Calculated properties

Formula; Case; Theory; Remark; Result
amorphous indium zinc oxide with an atomic In:Zn ratio of 1:1; "O atom (bonded to 2 In and 2 Zn; 2.78 Å from the defect) at an O vacancy holding one H (charge +1; as H on metal; the missing O was bonded to 1 In and 3 Zn; nearest metals Zn at 1.9 Å, Zn at 2.0 Å, Zn at 2.2 Å, In at 2.4 Å and Zn at 3.0 Å)"; HSE06 on r2SCAN geometries; "such values missed their lab check; a learned potential made the glass"; oxygen-17 quadrupolar coupling C_Q -2.32 MHz
amorphous indium zinc oxide with an atomic In:Zn ratio of 1:3; "O atom (bonded to 2 In and 2 Zn; 3.19 Å from the defect) at interstitial H (charge -1; as a hydroxyl; nearest metals In at 2.4 Å, Zn at 2.5 Å, Zn at 2.6 Å, Zn at 2.8 Å and Zn at 2.9 Å)"; DFT-r2SCAN; "such values missed their lab check; a learned potential made the glass; it may ionize in a larger cell; metals trap two of the electrons, and in HSE06 such forms are almost never as stable as charge +1; includes a lasting rearrangement of the glass"; "oxygen-17 quadrupolar coupling C_Q 1.76 MHz; electric-field-gradient (EFG) asymmetry η 0.53"
amorphous In-Ga-Zn oxide (In:Ga:Zn = 3:1:1); "O atom (bonded to 2 In, 1 Ga and 1 Zn; 2.62 Å from the defect) at interstitial H (charge -1; as H on metal; nearest metals Zn at 1.7 Å, In at 1.9 Å, Zn at 2.3 Å, In at 2.7 Å and In at 3.3 Å)"; DFT-r2SCAN; "such values missed their lab check; a learned potential made the glass; usually not the lowest form at this charge; includes a lasting rearrangement of the glass"; "oxygen-17 quadrupolar coupling C_Q -3.26 MHz; electric-field-gradient (EFG) asymmetry η 0.85"
amorphous oxide with a metal composition of In:Ga:Zn = 2:3:1; O atom (bonded to 2 In and 1 Ga at 1.86 to 2.29 Å), defect-free, melt-quenched sample 1; r2SCAN with semicore states; "such values missed their lab check; a learned potential made the glass"; oxygen-17 quadrupolar coupling C_Q 4.93 MHz
amorphous oxide with a metal composition of In:Ga:Zn = 4:2:3; "O atom (bonded to 1 In and 3 Zn; 3.87 Å from the defect) at interstitial H (charge +1; as a hydroxyl; nearest metals Zn at 2.4 Å, Zn at 2.5 Å, Zn at 2.6 Å, In at 2.8 Å and In at 3.6 Å)"; HSE06 on r2SCAN geometries; "such values missed their lab check; a learned potential made the glass; includes a lasting rearrangement of the glass"; oxygen-17 quadrupolar coupling C_Q 2.99 MHz
glassy In2O3; "O atom (bonded to 4 In; to 3 In without the defect; 3.36 Å from the defect) at interstitial H (charge -1; as a hydroxyl; nearest metals In at 2.2 Å, In at 2.4 Å, In at 2.5 Å, In at 3.0 Å and In at 3.4 Å)"; HSE06 on r2SCAN geometries; "such values missed their lab check; a learned potential made the glass; it may ionize in a larger cell; metals trap two of the electrons, and in HSE06 such forms are almost never as stable as charge +1; the sign means little, as η is near 1"; oxygen-17 quadrupolar coupling C_Q -2.01 MHz
amorphous oxide with a metal composition of In:Ga:Zn = 1:2:1; O atom (bonded to 2 In and 1 Ga at 1.82 to 2.08 Å), defect-free, melt-quenched sample 3; LAK on r2SCAN geometries; "such values missed their lab check; a learned potential made the glass"; oxygen-17 quadrupolar coupling C_Q 4.58 MHz
amorphous oxide with a metal composition of In:Ga:Zn = 3:1:2; O atom (bonded to 1 In, 1 Ga and 2 Zn at 1.87 to 2.17 Å), defect-free, melt-quenched sample 3; r2SCAN with semicore states; "such values missed their lab check; a learned potential made the glass"; oxygen-17 quadrupolar coupling C_Q 2.45 MHz